Computed values

Within a dielectric-dependent hybrid + SOC, the β-Al<sub>0.75</sub>In<sub>0.5</sub>Ga<sub>0.75</sub>O<sub>3</sub>–β-Ga<sub>2</sub>O<sub>3</sub> heterointerface, pseudomorphic on β-In<sub>0.25</sub>Ga<sub>1.75</sub>O<sub>3</sub>(001) (remark: this method failed a lab check: barrier for holes) is found to have a valence-band offset (first layer minus the second layer) of 0.00684 eV.
Within r2SCAN+rVV10, P4mm PbTiO3(100) on Fd-3m MgAl2O4(100) is found to have a d<sub>min</sub> (film–substrate) of 1.85 Å.